DFT results

Compound & System & Functional & Remark & Result \\
\hline
interstitial O near the a-Al2O3/a-InGaZnO4 interface & z = 4.4 Å into a-InGaZnO4 (z = 0 at interface 1), nearest bonded atoms 2 O at q = +2, 2 Ga and 1 Zn at q = -2 & HISS & one site in one model; a metastable level in HSE06; includes a wider rearrangement of the stack; its depth differs with its charge; the same calculation in HSE06 missed its lab check & ε(+2/+1) − E_VBM, a-InGaZnO4 1.43 eV \\
interstitial O near the interface of amorphous SiO2 on amorphous InGaZnO4 & 1.8 Å into the amorphous InGaZnO4 from interface 1, bonded to 1 In + 1 Si + 1 Zn at charge +2, bonded to 1 In + 1 Si + 1 Zn at charge -2 & r2SCAN & one site in one model; the defect moves or rebonds away from this site; not converged with the cell's size; the same calculation in HSE06 missed its lab check & ε(+1/0) − E_VBM, a-InGaZnO4 0.56 eV \\
substitutional In on an Hf site near the amorphous HfO2/amorphous InGaZnO4 interface & interface 1, depth 1.5 Å into a-HfO2, 6 oxygen neighbors & HSE06 & one site in one model; a metastable level; includes a wider rearrangement of the stack; involves a charge at which the stack's own anions bond to each other; not converged with the cell's size; this method missed its lab check & ε(+1/0) − E_VBM, a-InGaZnO4 2.52 eV; trap depth below the conduction band of amorphous InGaZnO4, +1/0 transition 0.10 eV; ε(+1/0) − E_VBM, a-HfO2 2.22 eV; trap depth below the conduction band of amorphous HfO2, +1/0 transition 3.34 eV \\